DFT results

Task: estimate the optB88-vdW result for V₃WSi₂C₂ in P3m1, trigonal (using the V₃WAl₂C₂ cell parameters).
Answer: density of states within about 0.2 eV of the Fermi level 0.837 states/eV per atom

Q: What does PBEsol give for Sc₂RhNi in P4/mmm, tetragonal (using the Sc₂RhPd cell parameters)?
A: The density of states within about 0.2 eV of the Fermi level is 0.516 states/eV per atom and the mean Fermi velocity is 5.020 10⁵ m/s.

Q: What does r2SCAN give for TaMoZn₄ in F4̄3m, cubic (using the ZrMoZn₄ cell parameters)?
A: The density of states within about 0.2 eV of the Fermi level is 0.392 states/eV per atom, the Drude plasma energy (mean over directions) is 3.335 eV and the resistivity times mean free path, ρλ (mean over directions) is 18.77 10⁻¹⁶ Ω m².

Q: What does r2SCAN give for V₂GaN in R3̄m, rhombohedral?
A: The density of states within about 0.2 eV of the Fermi level is 0.932 states/eV per atom, the mean Fermi velocity is 3.205 10⁵ m/s, the Drude plasma energy (mean over directions) is 5.157 eV, the Drude plasma energy (in the basal plane) is 5.054 eV, the Drude plasma energy (along c) is 5.357 eV and the resistivity times mean free path, ρλ (mean over directions) is 7.208 10⁻¹⁶ Ω m².

Q: What does OFR2 give for CoCu₃ in R3̄m, rhombohedral?
A: The density of states within about 0.2 eV of the Fermi level is 0.537 states/eV per atom, the mean Fermi velocity is 5.009 10⁵ m/s, the spin polarisation near the Fermi level is -41.93 % and the largest spin moment on one atom is 1.702 μB.

Task: estimate the HSE06 result for VIr5 in P4/mmm (on the lattice of VPt5).
Answer: density of states within about 0.2 eV of the Fermi level 0.759 states/eV per atom

Task: estimate the LDA result for TiPtAu2 in P4/mmm.
Answer: density of states within about 0.2 eV of the Fermi level 1.453 states/eV per atom, mean Fermi velocity 1.897 10⁵ m/s, spin polarisation near the Fermi level 38.71 % and largest spin moment on one atom 0.628 μB

Q: What does PBEsol give for ZrWN in Imma, orthorhombic?
A: The density of states within about 0.2 eV of the Fermi level is 0.426 states/eV per atom, the shear modulus (Hill average) is 117.0 GPa, the Young's modulus (Hill average) is 304.2 GPa, the Drude plasma energy (mean over directions) is 4.329 eV, the resistivity times mean free path, ρλ (mean over directions) is 13.77 10⁻¹⁶ Ω m² and the Poisson's ratio (Hill average) is 0.300.

Task: estimate the HSE06 result for In₃B₂NAs₄ in R3m, rhombohedral.
Answer: density of states within about 0.2 eV of the Fermi level 0.077 states/eV per atom

Q: What does PBEsol give for Mo₇Ag in P4/mmm, tetragonal?
A: The density of states within about 0.2 eV of the Fermi level is 0.825 states/eV per atom, the shear modulus (Hill average) is 99.36 GPa, the Young's modulus (Hill average) is 263.6 GPa, the elastic constant C11 is 367.4 GPa, the elastic constant C12 is 197.5 GPa and the elastic constant C13 is 187.7 GPa.

Q: What does r2SCAN give for WPtAg in P4/nmm (-1.2% biaxial strain in the (001) plane)?
A: The density of states within about 0.2 eV of the Fermi level is 0.445 states/eV per atom, the energy relative to the unstrained cell is 5.975 meV/atom and the mean in-plane stress, positive in tension is -4.911 GPa.

Q: What does optPBE-vdW give for Hf₂Mn₃Ir in R3̄m, rhombohedral ((112̄0)-plane biaxial strain: -3%) (remark: not the ground state)?
A: The density of states within about 0.2 eV of the Fermi level is 1.040 states/eV per atom, the spin polarisation near the Fermi level is 16.06 % and the largest spin moment on one atom is 1.583 μB.

Q: What does HSEsol give for CaRhNiSi₂ in I4̄m2, tetragonal (+2.4% [110] uniaxial strain)?
A: The density of states within about 0.2 eV of the Fermi level is 0.443 states/eV per atom, the energy relative to the unstrained cell is 3.034 meV/atom and the uniaxial stress, positive in tension is 2.203 GPa.

Task: estimate the HSE06 result for NbRh in P4/mmm, tetragonal ((100)-plane biaxial strain: -0.8%).
Answer: density of states within about 0.2 eV of the Fermi level 0.679 states/eV per atom, mean Fermi velocity 7.199 10⁵ m/s, energy relative to the unstrained cell 3.386 meV/atom and mean in-plane stress, positive in tension -4.436 GPa

Task: estimate the HSE06 result for Zn3Mg in P63/mmc (remark: doubtful: the k-mesh, or the interpolation on it, may be too coarse).
Answer: density of states within about 0.2 eV of the Fermi level 0.237 states/eV per atom

Task: estimate the LDA result for CdPt₅As in P4/mmm, tetragonal (using the CdPt₅P cell parameters).
Answer: density of states within about 0.2 eV of the Fermi level 0.441 states/eV per atom

Task: estimate the WC result for MgScCu₂ in Fm3̄m, cubic ((111)-plane biaxial strain: +2%).
Answer: density of states within about 0.2 eV of the Fermi level 0.717 states/eV per atom and mean Fermi velocity 4.745 10⁵ m/s

Task: estimate the rVV10 result for RbKHgP in P63mc (on the lattice of RbKNaP).
Answer: density of states within about 0.2 eV of the Fermi level 0.745 states/eV per atom

Q: What does r2SCAN+SOC give for HfNb₂MoC₄ in P2/m, monoclinic?
A: The density of states within about 0.2 eV of the Fermi level is 0.327 states/eV per atom.

Task: estimate the HISS result for TaGeSi in I4mm, tetragonal.
Answer: density of states within about 0.2 eV of the Fermi level 0.208 states/eV per atom and mean Fermi velocity 10.16 10⁵ m/s

Q: What does HSE06 give for gupeiite (Fe₃Si)?
A: The density of states within about 0.2 eV of the Fermi level is 0.665 states/eV per atom and the spin polarisation near the Fermi level is -66.03 %.

Task: estimate the r2SCAN result for Hf₂PtAl₃ in Cmmm, orthorhombic (using the Ti₂PtAl₃ cell parameters).
Answer: density of states within about 0.2 eV of the Fermi level 0.464 states/eV per atom

Task: estimate the r2SCAN result for MgScTi in P3m1, trigonal.
Answer: density of states within about 0.2 eV of the Fermi level 0.977 states/eV per atom, mean Fermi velocity 1.670 10⁵ m/s, Drude plasma energy (mean over directions) 2.104 eV, Drude plasma energy (in the basal plane) 2.416 eV, Drude plasma energy (along c) 1.270 eV and resistivity times mean free path, ρλ (mean over directions) 23.22 10⁻¹⁶ Ω m²

Task: estimate the HISS result for ErSi2 in I41/amd (remark: doubtful: it relaxed to a cell whose proportions differ from the given one's by over 8%).
Answer: density of states within about 0.2 eV of the Fermi level 0.299 states/eV per atom, spin polarisation near the Fermi level -36.51 % and largest spin moment on one atom 2.165 μB